Calculations on Hf_W defect in a free-standing 2H-WSe2 monolayer with r2SCAN+rVV10 + spin-orbit coupling (remark: such values missed their lab check) yield a charge-state transition level (−1/0) referenced to the VBM of 0.45 eV, a charge-state transition level (−1/0) under the CBM of 0.96 eV, a defect level ε(0/-1) with respect to the vacuum level of -4.64 eV, a charge-state transition level (−2/−1) referenced to the VBM of 1.25 eV, a charge-state transition level (−2/−1) under the CBM of 0.16 eV and a defect level ε(-1/-2) with respect to the vacuum level of -3.84 eV.

With HSE06 (relaxed in HSE06), we obtain for amorphous indium gallium zinc oxide (In:Ga:Zn = 3:2:1 in atomic ratio) with interstitial oxygen (site forming a peroxide in charge state 0, one O bonded to Ga (1.86 Å) and In (2.18 Å), the other to Ga (2.16 Å) and In (2.17 Å)) (remark: a learned potential made the glass; not checked against measurements, and a related check on crystals missed; one site in one model) a charge-state transition level (−2/0) referenced to the VBM of 1.83 eV.

Calculations on Si on In's site in free-standing monolayer InSe with rev-vdW-DF2 (remark: a shallow level, mostly set by the cell's size; depends on the cell's size; such values missed their lab check) yield a charge-state transition level (0/+1) referenced to the VBM of 1.09 eV, a charge-state transition level (0/+1) under the CBM of 0.37 eV and a defect level ε(+1/0) with respect to the vacuum level of -5.06 eV.

With HSE06, we obtain for Ge_Se defect in a free-standing 2H-MoSe2 monolayer (remark: the defect holds the carrier little better than the perfect sheet does; such values missed their lab check) a charge-state transition level (−2/−1) referenced to the VBM of 2.12 eV, a charge-state transition level (−2/−1) under the CBM of -0.14 eV and a defect level ε(-1/-2) with respect to the vacuum level of -3.60 eV.

With r2SCAN+rVV10, we obtain for Ge_W defect in a free-standing 2H-WS2 monolayer (remark: such values missed their lab check) a charge-state transition level (−2/−1) referenced to the VBM of 1.94 eV, a charge-state transition level (−2/−1) under the CBM of 0.04 eV and a defect level ε(-1/-2) with respect to the vacuum level of -4.01 eV.

With HSE06, we obtain for K_{Zr} in tetragonal zirconia (remark: the host's gap may be too narrow) a charge-state transition level (−3/−1) referenced to the VBM of 1.85 eV and a charge-state transition level (−3/−1) under the CBM of 3.89 eV.

Calculations on S on F's site in rutile MgF2 [P42/mnm] with HSE06 (remark: a lower state may be missing; a charge may not be stable; an unsure finite-size correction; the carriers may be the host's own; the host's gap may be too narrow; not checked against measurements) yield a charge-state transition level (+4/+5) referenced to the VBM of 0.09 eV and a charge-state transition level (+4/+5) under the CBM of 9.37 eV.

Calculations on substitutional defect P_Te in an unsupported GaTe sheet one monolayer thick with dielectric-dependent range-separated hybrid r2SCAN (remark: such values missed their lab check) yield a charge-state transition level (−1/0) referenced to the VBM of 1.22 eV, a charge-state transition level (−1/0) under the CBM of 1.61 eV and a defect level ε(0/-1) with respect to the vacuum level of -4.87 eV.

With DD-PBE0 on r2SCAN geometries, we obtain for amorphous Si4O5N2 with one added Cu atom (energetically preferred site of each cell, arithmetic mean over cells) (remark: not checked against measurements; a learned potential made the glass; a charge between them is left out, as it didn't stay on the guest) a charge-state transition level (−1/+1) referenced to the VBM of 4.46 eV.

Calculations on Ti_{Cd} in wurtzite cadmium selenide with G0W0 from r2SCAN + r2SCAN+rVV10 relaxation energies (remark: spin-orbit coupling matters here, and is left out; less sure for a partly filled d or f shell; not converged with the cell's size; not checked against measurements) yield a charge-state transition level (+1/+2) referenced to the VBM of 1.04 eV.

Calculations on Re_{Si} in β-silicon nitride [P63/m] (total spin moment of 0 μB in the -1 charge state and 1 μB in the -2 charge state, with a metastable structure in the -2 charge state) with HISS (remark: one charge is never the lowest (negative U); this method missed its lab check) yield a charge-state transition level (−2/−1) referenced to the VBM of 5.63 eV and a charge-state transition level (−2/−1) under the CBM of 1.00 eV.

With r2SCAN+rVV10 + spin-orbit coupling, we obtain for molybdenum-for-tellurium substitution paired with a neighbouring tellurium vacancy within the same tellurium sublayer of free-standing 1L 2H-MoTe2 (remark: the same atoms are lower as another defect; such values missed their lab check) a charge-state transition level (0/+1) referenced to the VBM of -0.01 eV, a charge-state transition level (0/+1) under the CBM of 1.05 eV, a defect level ε(+1/0) with respect to the vacuum level of -4.96 eV, a charge-state transition level (−1/0) referenced to the VBM of 0.62 eV, a charge-state transition level (−1/0) under the CBM of 0.42 eV and a defect level ε(0/-1) with respect to the vacuum level of -4.32 eV.

With G0W0 from r2SCAN + r2SCAN+rVV10 relaxation energies, we obtain for Ru_{Mo} in 2H-molybdenum disulfide (remark: less sure for a partly filled d or f shell; a charge may not be stable; a doubtful quasiparticle; not converged with the cell's size; not checked against measurements) a charge-state transition level (+1/+2) referenced to the VBM of -0.15 eV.

Calculations on As_{N} in c-boron nitride with HSE06 (remark: a charge may not be stable; the host's gap may be too narrow) yield a charge-state transition level (+1/+2) referenced to the VBM of 0.07 eV and a charge-state transition level (+1/+2) under the CBM of 5.72 eV.

Calculations on interstitial Ta in cubic SrTiO3 [Pm-3m] with DD-RSH-CAM (remark: a lower state may be missing; spin-orbit coupling matters here, and is left out; less sure for a partly filled d or f shell; an unsure finite-size correction; a charge may not be stable; this method missed its lab check) yield a charge-state transition level (+4/+5) referenced to the VBM of 3.84 eV and a charge-state transition level (+4/+5) under the CBM of 0.42 eV.

Calculations on Al adatom on freestanding monolayer 1T-HfSe2 with rev-vdW-DF2 (remark: such values missed their lab check) yield a charge-state transition level (+1/+2) referenced to the VBM of -0.49 eV, a charge-state transition level (+1/+2) under the CBM of 1.06 eV and a defect level ε(+2/+1) with respect to the vacuum level of -6.18 eV.

Calculations on N_{i} in alpha-quartz silica [P3221] with r2SCAN with HSE06 band edges (remark: a lower state may be missing; a charge may not be stable; an unsure finite-size correction; the carriers may be the host's own; the host's gap may be too narrow) yield a charge-state transition level (+2/+3) referenced to the VBM of 0.30 eV and a charge-state transition level (+2/+3) under the CBM of 7.50 eV.

With rev-vdW-DF2, we obtain for Nb on Hf's site in free-standing monolayer 1T-HfS2 (remark: such values missed their lab check) a charge-state transition level (−2/−1) referenced to the VBM of 1.62 eV, a charge-state transition level (−2/−1) under the CBM of -0.39 eV and a defect level ε(-1/-2) with respect to the vacuum level of -4.90 eV.

With HSE06, we obtain for Na_{Hf} in m-hafnium oxide (N↑ − N↓ equivalent to 2 μB at q = +1 and 1 μB at q = 0) (remark: the same atoms are lower as another defect) a charge-state transition level (0/+1) referenced to the VBM of 0.62 eV and a charge-state transition level (0/+1) under the CBM of 5.10 eV.

With DD-RSH-CAM, we obtain for W_{i} in beta-silicon carbide (remark: a lower state may be missing; spin-orbit coupling matters here, and is left out; less sure for a partly filled d or f shell; this method missed its lab check) a charge-state transition level (+3/+4) referenced to the VBM of 0.40 eV, a charge-state transition level (+3/+4) under the CBM of 2.04 eV, a charge-state transition level (+2/+3) referenced to the VBM of 0.81 eV, a charge-state transition level (+2/+3) under the CBM of 1.63 eV, a charge-state transition level (+1/+2) referenced to the VBM of 1.19 eV and a charge-state transition level (+1/+2) under the CBM of 1.25 eV.

With HSE06, we obtain for W_{i} in argutite (germanium dioxide) (remark: a lower state may be missing; spin-orbit coupling matters here, and is left out; less sure for a partly filled d or f shell; the host's gap may be too narrow; this method missed its lab check) a charge-state transition level (+2/+3) referenced to the VBM of 2.75 eV and a charge-state transition level (+2/+3) under the CBM of 1.05 eV.

With DD-RSH-CAM, we obtain for Na on Ga's site in zinc-blende GaP [F-43m] (remark: a less sure level) a charge-state transition level (−1/0) referenced to the VBM of 0.56 eV and a charge-state transition level (−1/0) under the CBM of 1.75 eV.

With dielectric-dependent range-separated hybrid r2SCAN, we obtain for an adatom of O on free-standing monolayer 1T-SnS2 (remark: the same atoms are lower as another defect; one charge is never the lowest in HSE06 (negative U); such values missed their lab check) a charge-state transition level (+1/+2) referenced to the VBM of 1.66 eV, a charge-state transition level (+1/+2) under the CBM of 1.93 eV and a defect level ε(+2/+1) with respect to the vacuum level of -6.37 eV.

With G0W0 from r2SCAN + r2SCAN relaxation energies, we obtain for Ce_{Ga} in hexagonal gallium nitride (remark: less sure for a partly filled d or f shell; the host's gap may be too narrow; a doubtful quasiparticle; not converged with the cell's size; not checked against measurements) a charge-state transition level (0/+1) referenced to the VBM of 2.22 eV.